Calculated properties

Pd7In3 (C2/m, No. 12); r2SCAN+rVV10 with HSE06's edges; Φ_Bn at the SrTiO3(001) interface (r2SCAN+rVV10, HSE06 band edges): 0.88 eV; p-type Schottky barrier height on SrTiO3(001) (r2SCAN+rVV10 with HSE06 band edges): 2.47 eV